With DFT (r2SCAN), we obtain for substitutional C (C_Mo) in the off-centre configuration in cubic Mo3Si [Pm-3n, #223] a relaxation volume (216-site supercell) of -5.4 Å³, a distance from the defect atom to the nearest Si atom of 2.01 Å, a displacement of the C defect atom from the center of its site of 0.98 Å and a Bader charge of the C defect atom of -1.56 e.
Calculations on an In atom (neighbours O at 2.00, 2.06, 2.11 and 2.23 Å; nearest metal In at 3.28 Å; 2.29 Å from the defect) at an O vacancy (charge +2; the missing O was bonded to 4 In; nearest metals In at 2.1 Å, In at 2.3 Å, In at 2.7 Å, In at 2.9 Å and In at 3.2 Å) in amorphous mixed oxide of indium, gallium and zinc in the atomic proportions 10:1:1 with HSE06 ΔSCF on r²SCAN geometries (remark: not checked against measurements; a learned potential made the glass; without the cell's charged background, about 0.2 eV higher per unit of positive charge) yield a core-level In 3d binding-energy shift (relative to its element's mean in the defect-free film) of 0.66 eV.